{"compound": "Cd5Se2Te3", "space_group": "Cm", "method": "DFT (r2SCAN)", "mean atomic volume [Å3/atom]": 32.6}
{"compound": "SrZrO3", "space_group": "No. 38", "method": "GW (G0W0 from PBE)", "calculated E_g [eV]": 5.23}